{"formula": "C12H9BrN2O", "sg": "P-1, triclinic", "xc": "r2SCAN+rVV10", "conduction-band density-of-states effective mass [m₀]": 4.0, "effective density of states for electrons at T = 300 K [cm⁻³]": 2e+20, "splitting between the lowest and second-lowest conduction bands [eV]": 0.08, "hole effective mass [m₀]": 3.2, "hole density-of-states effective mass [m₀]": 6.1, "Nv at 300 K [cm⁻³]": 3.8e+20}
{"formula": "HgTl2Te", "sg": "R-3m, rhombohedral", "xc": "r2SCAN+rVV10", "calculated bandgap energy [eV]": 0.29}
{"formula": "C10H10O3", "sg": "P-1", "xc": "r2SCAN+rVV10", "number of electrons in occupied 2p states per C atom": 2.7, "mean energy of the filled carbon 2p states measured from the valence band edge [eV]": -5.33, "number of electrons in occupied 1s states per H atom": 0.7, "mean energy of the filled hydrogen 1s states measured from the valence band edge [eV]": -6.20, "number of electrons in occupied 2p states per O atom": 4.5, "mean energy of the filled oxygen 2p states measured from the valence band edge [eV]": -4.70}
{"formula": "Ti4C2SbSe", "sg": "P-6m2, hexagonal", "xc": "r2SCAN meta-GGA", "atomic volume [Å³/atom]": 14.2}
{"formula": "manganese distannide (MnSn2)", "sg": "I4/mcm, tetragonal", "xc": "r2SCAN meta-GGA", "absolute local spin moment on Mn including SOC [Bohr magnetons]": 3.59}
{"formula": "Sr4ZnGa2", "sg": "I4/mmm, tetragonal", "xc": "r2SCAN meta-GGA", "number of electrons in occupied 3d states per Zn atom": 10, "barycentre of the filled part of the Zn 3d band referenced to the Fermi energy [eV]": -7.14, "number of electrons in occupied 4s states per Ga atom": 1.7, "barycentre of the filled part of the Ga 4s band referenced to the Fermi energy [eV]": -5.55, "number of electrons in occupied 4p states per Ga atom": 3.1, "barycentre of the filled part of the Ga 4p band referenced to the Fermi energy [eV]": -0.89}
{"formula": "VCrMnIr", "sg": "F-43m, cubic", "xc": "r2SCAN meta-GGA", "unscreened Drude plasma energy [eV]": 3.27, "first (lowest) plasmon energy [eV]": 14.28, "solar energy absorption of an opaque layer [%]": 44, "visible light transmittance of a 10 nm film [%]": 13, "average imaginary part of the interband relative permittivity (800–2500 nm)": 27}
{"formula": "C13H21NO4S", "sg": "C2, monoclinic", "xc": "HSE06 hybrid DFT", "calculated Eg^dir [eV]": 6.59, "calculated energy gap including spin-orbit interaction [eV]": 6.54}
{"formula": "La3Pd4Al4", "sg": "Immm", "xc": "r2SCAN meta-GGA", "width of the energy range where the principal components of Re ε differ in sign [eV]": 0.00, "average imaginary part of the interband relative permittivity (800–2500 nm)": 36}
{"formula": "CaPt4Au8", "sg": "I4/mmm", "xc": "r2SCAN meta-GGA", "optical absorption per unit volume of a small spherical particle in water between 400 and 700 nm [μm²/μm³]": 20, "optical absorption per unit volume of a small spherical particle in water between 700 and 1350 nm [μm²/μm³]": 5.6}
{"formula": "MgTi2Co2Ir2Al", "sg": "P-4m2", "xc": "r2SCAN meta-GGA", "net magnetic moment μ [μB per atom]": 0.00}
{"formula": "K2Zn2Si8O19", "sg": "C2, monoclinic", "xc": "r2SCAN meta-GGA", "formation enthalpy [eV atom⁻¹]": -2.79}
{"formula": "Mn2IrS6", "sg": "P-1, triclinic", "xc": "r2SCAN+rVV10 shifted to the HSE06 gap", "calculated onset energy in excess of the band gap Eg [eV]": 0.00, "lowest photon energy with direct absorption coefficient α_dir ≥ 10 μm⁻¹ [eV]": 1.33, "direct absorption coefficient at 589 nm [per μm]": 29, "theoretical maximum power conversion efficiency of a 0.5 μm thick solar cell from direct absorption [%]": 23.8}
{"formula": "cubic BZO", "xc": "r2SCAN meta-GGA", "mean atoms-in-molecules (AIM) basin volume for Ba [Å³]": 22.6, "mean atoms-in-molecules (AIM) basin volume for Zr [Å³]": 9.9, "mean atoms-in-molecules (AIM) basin volume for O [Å³]": 14.0}
{"formula": "KReH2Cl8", "sg": "P-1, triclinic", "xc": "r2SCAN+rVV10", "highest spin moment in any atom-centred sphere [Bohr magnetons]": 1.18}
{"formula": "Sr2Ru12P7", "sg": "P-6, hexagonal", "case": "Mössbauer hyperfine parameters of 99Ru", "xc": "r2SCAN meta-GGA", "⟨δ⟩ relative to Ru metal [mm/s]": -0.45}